Q: What does rev-vdW-DF2 give for (N,N'-diisopropylacetamidinato)copper dimer adsorbed on bare Cu(111) (coverage 0.67 per nm², intact)?
A: The shortest bond from adsorbate Cu to surface Cu is 2.60 Å.